At the MACE-MPA-0 (machine-learned potential) level, a sheet of CrVBr₅Cl (remark: doubtful: the cell and its end members may not have kept one structure) shows an energy of mixing from VCrCl6 and VCrBr6 as such sheets of -0.401 meV/atom.